DFT results

Crystal & Symmetry & Case & Functional & Remark & Formation energy E$_{f}$ [eV] \\
\hline
Sr$_{3}$VRuO$_{7}$ & I4mm & point defect $\mathrm{H_{i}}^{0}$, 24 atoms per supercell, pure elements as reference & vdW-DF-C09 & doubtful: it includes the strain energy of another functional's geometry & 1.20 \\